First-principles data

Within PBEsol, a tetragonal Ru₂SnU₂(100) slab (P4/mbm, #127) (t_film = 11.2 Å) is found to have a work function of 3.37 eV.
The (010) surface of Zn2SnAs3 (Cc) (18.3 Å film) was studied in LDA, where its work function equals 5.33 eV.
an orthorhombic trimanganese silicide(001) slab (Pmmn, #59) (t_film = 4.2 Å) was studied in r2SCAN (remark: doubtful: the cells may differ in a second way, such as a distortion that only some of them made, so their differences needn't come from the stated change), where its work function equals 4.62 eV.
Within r2SCAN+SOC, the (110) surface of Mg4ZrAg5 (P4/mmm) (4.5 Å film) is found to have a work function of 3.71 eV.
A thin (110)-oriented layer of NiY₂Zn (~10 Å thick, outermost Y replaced by Cu) was studied in HSE06, where its work function equals 3.96 eV.
Within HSE06, a thin (100)-oriented layer of CGa₂Ta₄ (slab thickness of about 7 Å, surface indexed in the ordered cell) is found to have a work function of 4.39 eV.
Within HISS+SOC, a thin (100)-oriented layer of As₂AuPdSr (thickness: approx. 9 Å, indexing: ordered cell, substitution: Cd for outermost Au) (remark: doubtful) is found to have a work function of 3.85 eV.
A thin (112̄0)-oriented layer of titanium(II) selenide (~8 Å thick, outermost Se replaced by S) was studied in rev-vdW-DF2, where its work function equals 3.79 eV.
a monoclinic Mo₄Ta₄W₃(110) slab (C2/m, #12) (t_film = 13.3 Å) was studied in HSE06, where its work function equals 4.57 eV.
a tetragonal GaIr₂Zn(110) slab (P4/mmm, #123) (t_film = 6.4 Å) was studied in r2SCAN+SOC, where its work function equals 4.94 eV.
Within EV93, a trigonal Ir₃Sc₂Zn(112̄0) slab (P3̄m1, #164) (t_film = 13.3 Å) is found to have a work function of 3.79 eV.
Within PBEsol, a thin (0001)-oriented layer of Bi₂NTi₆ (thickness: approx. 14 Å, indexing: ordered cell, substitution: Sb for outermost Bi) is found to have a work function of 3.98 eV.
Within HSE06, a free-standing 2D crystal of trigonal Al₃GaN₃Sb (P3m1, #156) (thickness 1 layer) (remark: doubtful) is found to have a work function of 4.70 eV.
The (100) surface of HfNb2Sn (P21/m) (4.2 Å film) was studied in HSE12, where its work function equals 3.95 eV.
Within LDA, the (100) surface of Mo3IrPt2 (P2/m) (9.7 Å film) is found to have a work function of 5.16 eV.
Within PBEsol, a neutral Pb vacancy in a sheet of PbZnTe2 (36-atom cell) (remark: doubtful) is found to have a work function of 5.42 eV.